Computed values

We ran HSE06 + one-dimensional multiphonon theory on the V_{Zr} defect in zircon (ZrSiO₄) (net spin moment: 1 μB for charge +1, 0 μB for charge 0) (remark: the carrier changes its orbital on the way; from an extrapolated curve; near or past the s-wave limit, so it only shows fast capture; such values missed their lab check badly, and real capture can be far faster) and found that its hole trapping cross-section at 300 K, direct multiphonon mechanism, trap charge 0 before capture is 3.2e-14 cm², its hole trapping cross-section at 150 K, direct multiphonon mechanism, trap charge 0 before capture is 4.8e-14 cm², its hole trapping cross-section at 450 K, direct multiphonon mechanism, trap charge 0 before capture is 2.4e-14 cm², its hole capture coefficient Cp at 300 K by direct multiphonon capture, initial charge state 0 is 1.9e-07 cm³/s and its thermal activation energy of σp near 300 K, hole capture by the defect in charge state 0 is -0.02 eV.

We ran r2SCAN + one-dimensional multiphonon theory with HSE06 coupling on Be on Ga's site next to a vacancy of Ga in zinc-blende GaAs [F-43m] (net spin 0 μB at charge 0 and 1 μB at charge -1, in a metastable form at charge -1) (remark: the same atoms are lower as another defect; the spin is unsure; may be a broken-symmetry spin state; from an extrapolated curve; near or past the s-wave limit, so it only shows fast capture; such values missed their lab check badly, and real capture can be far faster) and found that its hole trapping cross-section at 300 K, direct multiphonon mechanism, trap charge -1 before capture is 2.6e-13 cm².

We ran HISS + one-dimensional multiphonon theory with HSE06 coupling on the Os_{Zn} defect in wurtzite ZnO (net spin moment: 1 μB for charge +3, 0 μB for charge +2) (remark: other routes probably dominate; depends on where the coupling is taken; such values missed their lab check badly, and real capture can be far faster) and found that its direct non-radiative multiphonon capture cross-section for electrons at 300 K, defect initially in charge state +3 is 5.2e-19 cm².

We ran r2SCAN + one-dimensional multiphonon theory with HSE06 coupling on a vacancy of N in BN [F-43m] (net spin 1 μB at charge 0 and 0 μB at charge -1) (remark: a lower electronic state was found; other routes probably dominate; such values missed their lab check badly, and real capture can be far faster) and found that its direct non-radiative multiphonon capture cross-section for electrons at 300 K, defect initially in charge state 0 is 3.2e-18 cm².

When the Au_{Hf} defect in HfZrO₄ [Pc] (net spin moment: 0 μB for charge -3, 1 μB for charge -4) is calculated with HISS + one-dimensional multiphonon theory with HSE06 coupling (remark: it has rearranged away from the named sites; one charge is never the lowest (negative U); the carrier changes its orbital on the way; from an extrapolated curve; the repulsion is overstated; such values missed their lab check badly, and real capture can be far faster), the direct non-radiative multiphonon capture cross-section for electrons at 300 K, defect initially in charge state -3 is 2.5e-23 cm².

When the Cd_{Ga}-V_{Ga} associate in wurtzite GaN [P6₃mc] (net spin moment: 2 μB for charge +2, 1 μB for charge +1) is calculated with HSE06 + one-dimensional multiphonon theory (remark: the same atoms are lower as another defect; the carrier changes its orbital on the way; such values missed their lab check badly, and real capture can be far faster), the hole trapping cross-section at 300 K, direct multiphonon mechanism, trap charge +1 before capture is 2.1e-18 cm², the hole trapping cross-section at 150 K, direct multiphonon mechanism, trap charge +1 before capture is 5e-19 cm², the hole trapping cross-section at 450 K, direct multiphonon mechanism, trap charge +1 before capture is 3.7e-18 cm², the hole capture coefficient Cp at 300 K by direct multiphonon capture, initial charge state +1 is 2.1e-11 cm³/s and the thermal activation energy of σp near 300 K, hole capture by the defect in charge state +1 is 0.04 eV.

When the In_{Hf}-Lu_{Hf} associate in monoclinic HfO₂ (net spin moment: 0 μB for charge 0, 1 μB for charge -1) is calculated with DD-r2SCAN + one-dimensional multiphonon theory with HSE06 coupling (remark: one charge is never the lowest (negative U); the carrier changes its orbital on the way; one vibration describes it poorly; the host also self-traps holes; other routes probably dominate; such values missed their lab check badly, and real capture can be far faster), the hole trapping cross-section at 300 K, direct multiphonon mechanism, trap charge -1 before capture is 1.8e-19 cm².

When the Co_{Al} defect in wurtzite AlN [P6₃mc] (net spin moment: 3 μB for charge -1, 2 μB for charge -2) is calculated with r2SCAN + one-dimensional multiphonon theory with HSE06 coupling (remark: a real capture probably passes through an excited state; such values missed their lab check badly, and real capture can be far faster), the direct non-radiative multiphonon capture cross-section for electrons at 300 K, defect initially in charge state -1 is 9.5e-19 cm².

When the Al_{Si}-Cᵢ associate in diamond cubic Si [Fd-3m] (spin state with total moment 1 μB for defect charge 0 and 0 μB for defect charge -1, metastable form of the defect at charge 0) is calculated with HSE06 + one-dimensional multiphonon theory (remark: from an extrapolated curve; other routes probably dominate; such values missed their lab check badly, and real capture can be far faster), the hole trapping cross-section at 300 K, direct multiphonon mechanism, trap charge -1 before capture is 5.4e-21 cm², the hole trapping cross-section at 150 K, direct multiphonon mechanism, trap charge -1 before capture is 4.6e-22 cm², the hole trapping cross-section at 450 K, direct multiphonon mechanism, trap charge -1 before capture is 4.9e-20 cm², the hole capture coefficient Cp at 300 K by direct multiphonon capture, initial charge state -1 is 8.4e-14 cm³/s and the thermal activation energy of σp near 300 K, hole capture by the defect in charge state -1 is 0.13 eV.

When the V_{C} defect in 3C-SiC [F-43m] (net spin moment: 1 μB for charge +1, 0 μB for charge 0) is calculated with r2SCAN + one-dimensional multiphonon theory with HSE06 coupling (remark: from an extrapolated curve; such values missed their lab check badly, and real capture can be far faster), the hole trapping cross-section at 300 K, direct multiphonon mechanism, trap charge 0 before capture is 1.2e-17 cm².

When the C_{O}-Liᵢ associate in alpha-quartz SiO₂ (spin state with total moment 1 μB for defect charge +2 and 2 μB for defect charge +1, metastable form of the defect at charge +1) is calculated with HSE06 + one-dimensional multiphonon theory (remark: one charge is never the lowest (negative U); the pair isn't bound at some charges; one vibration describes it poorly; from an extrapolated curve; near or past the s-wave limit, so it only shows fast capture; such values missed their lab check badly, and real capture can be far faster), the direct non-radiative multiphonon capture cross-section for electrons at 300 K, defect initially in charge state +2 is 1.6e-13 cm², the direct non-radiative multiphonon capture cross-section for electrons at 150 K, defect initially in charge state +2 is 2.4e-13 cm², the direct non-radiative multiphonon capture cross-section for electrons at 450 K, defect initially in charge state +2 is 1.4e-13 cm², the direct multiphonon rate coefficient for electron capture at T = 300 K into the defect with initial charge q = +2 is 2.7e-06 cm³/s and the Eσ for electron capture near 300 K, initial charge state q = +2 is -0.01 eV.

We ran HISS + one-dimensional multiphonon theory with HSE06 coupling on the Sb_{Zr} defect in baddeleyite (ZrO₂) (net spin moment: 1 μB for charge 0, 0 μB for charge -1) (remark: one charge is never the lowest (negative U); the host also self-traps holes; other routes probably dominate; such values missed their lab check badly, and real capture can be far faster) and found that its hole trapping cross-section at 300 K, direct multiphonon mechanism, trap charge -1 before capture is 1.1e-24 cm².

We ran r2SCAN + one-dimensional multiphonon theory with HSE06 coupling on the As_{O} defect in bixbyite In₂O₃ [Ia-3] (spin state with total moment 0 μB for defect charge +5 and 1 μB for defect charge +4, metastable form of the defect at charge +5) (remark: it has rearranged away from the named sites; one charge is never the lowest (negative U); an unsure charge correction; one vibration describes it poorly; from an extrapolated curve; other routes probably dominate; such values missed their lab check badly, and real capture can be far faster) and found that its direct non-radiative multiphonon capture cross-section for electrons at 300 K, defect initially in charge state +5 is 7.2e-18 cm².

When the Fᵢ-Fᵢ associate in InGaZnO₄ [P2/m] (ordered-cation model, N↑ − N↓ equivalent to 1 μB at q = -1 and 0 μB at q = -2, q = -2 not in its lowest-energy configuration but a metastable one) is calculated with HISS + one-dimensional multiphonon theory with HSE06 coupling (remark: one charge is never the lowest (negative U); other routes probably dominate; such values missed their lab check badly, and real capture can be far faster), the direct non-radiative multiphonon capture cross-section for electrons at 300 K, defect initially in charge state -1 is 5.4e-18 cm².

When Al on Si's site next to Si on N's site in beta-Si3N4 [P63/m] (on the N site with 3 Si neighbours at a mean 1.74 Å, net spin 1 μB at charge -1 and 0 μB at charge -2) is calculated with r2SCAN + one-dimensional multiphonon theory with HSE06 coupling (remark: one charge is never the lowest (negative U); the pair isn't bound at some charges; from an extrapolated curve; other routes probably dominate; such values missed their lab check badly, and real capture can be far faster), the hole trapping cross-section at 300 K, direct multiphonon mechanism, trap charge -2 before capture is 2.2e-21 cm².

When the Mg_{Al} defect in α-Al₂O₃ (net spin moment: 2 μB for charge +1, 1 μB for charge 0) is calculated with DD-r2SCAN + one-dimensional multiphonon theory with HSE06 coupling (remark: from an extrapolated curve; such values missed their lab check badly, and real capture can be far faster), the hole trapping cross-section at 300 K, direct multiphonon mechanism, trap charge 0 before capture is 2.1e-15 cm².